Computed values

[HSE06 fit to orders] MnFeBO4 (Pnma), transition: Curie: mean-field T_C from exchange constants fitted to HSE06 energies of magnetic configurations = 283 K, HSE06 Weiss constant from a fit to ordered spin states = -398 K, spin-wave bandwidth (HSE06, total-energy mapping) = 31 meV
[HSE06 fit to orders] PbFe2O4 (P1), transition: Curie: mean-field T_C from exchange constants fitted to HSE06 energies of magnetic configurations = 1205 K, HSE06 Weiss constant from a fit to ordered spin states = -1241 K, spin-wave bandwidth (HSE06, total-energy mapping) = 126 meV
[HSE06 fit to orders] NiRuTaO6 (Cmmm), transition: Curie: mean-field T_C from exchange constants fitted to HSE06 energies of magnetic configurations = 288 K, HSE06 Weiss constant from a fit to ordered spin states = -396 K, spin-wave bandwidth (HSE06, total-energy mapping) = 126 meV, HSE06 spin wave stiffness coefficient from exchange constants fitted to spin configurations = 364 meV Å²
[HSE06 fit to orders] TaV₃O₈ (C2), transition: Curie: mean-field T_C from exchange constants fitted to HSE06 energies of magnetic configurations = 111 K, HSE06 Weiss constant from a fit to ordered spin states = 100 K, spin-wave bandwidth (HSE06, total-energy mapping) = 70 meV, HSE06 spin wave stiffness coefficient from exchange constants fitted to spin configurations = 80 meV Å²
[HSE06 fit to orders] NiMn2O4 (P4122), transition: Curie: mean-field T_C from exchange constants fitted to HSE06 energies of magnetic configurations = 185 K, HSE06 Weiss constant from a fit to ordered spin states = -95 K, spin-wave bandwidth (HSE06, total-energy mapping) = 67 meV, HSE06 spin wave stiffness coefficient from exchange constants fitted to spin configurations = 80 meV Å²; vs observed: NiMn2O4 (Fd-3m): Curie-Weiss temperature = -392 K
[HSE06 fit to orders] Sr2CrOsO6 (R-3), transition: Curie: mean-field T_C from exchange constants fitted to HSE06 energies of magnetic configurations = 754 K, HSE06 Weiss constant from a fit to ordered spin states = -989 K, spin-wave bandwidth (HSE06, total-energy mapping) = 145 meV